DFT results

When the etch step NF3(g) → F (on 2 Zn) + NF2 (on 1 O) (NF3 breaking its N-F bond) on bare amorphous InGaZnO4 (1.16 nm² cell) is calculated with r2SCAN+rVV10 (remark: one patch of a glass that a learned potential made; charges from the smooth valence density), the transition-state Bader charge q of the reacting zinc atom is 1.31 e, the transition-state Bader charge q of the reacting oxygen atom is -1.12 e, the transition-state Bader charge q of the reacting nitrogen atom is 0.86 e and the transition-state Bader charge q of the reacting fluorine atom is -0.45 e.